DFT results

We ran r2SCAN meta-GGA on MgZnO2 (space group 26, Pmc2₁) with an Nb concentration of 6.6×10²⁰ cm⁻³ on Zn sites (3.12% of them) (ordered-alloy model without spin-orbit coupling, periodic arrangement of neutral dopant atoms, undoped bulk r2SCAN cell dimensions) (remark: the same calculation in HSE06 missed its lab check) and found that its absorption-edge blueshift of the pristine host in the rigid-band approximation (RBA) at equivalent electron doping is 0.760 eV, its rigid-band conductivity effective mass of the pure host at the same free-electron density is 0.439 m_0 and its unscreened plasmon energy of the undoped host at matched electron density in the rigid-band approximation (RBA) is 1.44 eV.